DFT results

1. reaction Ru(cyclo[CCHCHCHCH])(Cp)* → Ru(Cp)* + cyclo[CCHCHCHCH]* on Ru(10-15): r2SCAN+rVV10//rev-vdW-DF2 (remark: the same calculation in rev-vdW-DF2 missed its lab check) activation energy (Ea) relative to the adsorbed reactant state 0.67 eV
2. cleavage of fluorine from surface-bound SiCl3F, with SiCl3 and F both staying adsorbed, on tetragonal MoSi2(112) terminated by silicon: r2SCAN+rVV10//rev-vdW-DF2 (remark: the same calculation in rev-vdW-DF2 missed its lab check) activation energy (Ea) relative to the adsorbed reactant state 1.20 eV, ETS relative to the gas-phase reactant 0.80 eV
3. the reaction AlH(CH3)I* → AlH(CH3)* + I* on Al-terminated θ-CuAl2(001): optB88-vdW//rev-vdW-DF2 (remark: the same calculation in rev-vdW-DF2 missed its lab check; an earlier saddle may be higher) activation energy (Ea) relative to the adsorbed reactant state 0.07 eV, ETS relative to the gas-phase reactant -1.84 eV
4. reaction Ir(acac)(CO)2* → Ir(CH3C(O)CC(CH3)O)(CO)2* + H* on Ir(111) precovered with 1.2 acac per nm², 1.61 nm² cell, acac: acetylacetonate: RPBE//rev-vdW-DF2 activation energy (Ea) relative to the adsorbed reactant state 1.18 eV, ETS relative to the gas-phase reactant 0.85 eV, transition-state destabilisation relative to the clean surface, both energies referenced to the gas (positive = less stable) 0.28 eV
5. conversion of adsorbed Mo(NH)Br to adsorbed Mo(HBr)N on Mo/N-terminated β-Mo2N(001): RPBE//rev-vdW-DF2 (remark: a lower path, on which other bonds change too, may exist; only an estimate, as no saddle converged) activation energy (Ea) relative to the adsorbed reactant state 2.41 eV
6. breakup of surface-bound CH3Cl into an adsorbed CH3 fragment and one chlorine adatom on the scandium/silicon-terminated (010) face of ScSi (c the shortest axis, b the longest): RPBE//rev-vdW-DF2 (remark: the program warned about an electronic state) activation energy (Ea) relative to the adsorbed reactant state 0.23 eV
7. loss of one Cl atom from adsorbed SiCl3 to the Rh(111) surface, leaving SiCl2* and Cl*: RPBE//rev-vdW-DF2 activation energy (Ea) relative to the adsorbed reactant state 0.15 eV
8. the reaction SiH3SiH2SiH2* → SiH3SiH2* + SiH2* on Si-terminated MnP-type RhSi(011) (axes b < a < c): rev-vdW-DF2 (remark: this method missed its lab check; the saddle has no imaginary mode on a rigid slab) activation energy (Ea) relative to the adsorbed reactant state 0.55 eV
9. loss of one H atom from adsorbed AlH2Cl to the Cu(111) surface, leaving AlHCl* and H*: RPBE//rev-vdW-DF2 activation energy (Ea) relative to the adsorbed reactant state 0.02 eV, ETS relative to the gas-phase reactant -0.98 eV
10. loss of one H atom from adsorbed CHOH to the Mo(110) surface, leaving COH* and H*: optB88-vdW//rev-vdW-DF2 (remark: the same calculation in rev-vdW-DF2 missed its lab check) activation energy (Ea) relative to the adsorbed reactant state 0.21 eV
11. cyclo[CCHCHCHCHCH]* → cyclo[CCCHCHCHCH]* + H* on Si-terminated C54-TiSi2(111): rev-vdW-DF2 (remark: this method missed its lab check) activation energy (Ea) relative to the adsorbed reactant state 1.25 eV
12. transfer of one F atom from adsorbed Al(N(CH3)2)F2 to the Al-terminated γ-TiAl(110) surface to leave adsorbed Al(N(CH3)2)F: rev-vdW-DF2 (remark: this method missed its lab check) activation energy (Ea) relative to the adsorbed reactant state 0.66 eV, ETS relative to the gas-phase reactant -1.86 eV